Calculated properties

We ran HSE06@PBE on monoclinic Ge2N4Si (space group P21/m) (strained +3% in shear between [001] and [010]) and found that its calculated minimum direct energy gap is 4.177 eV.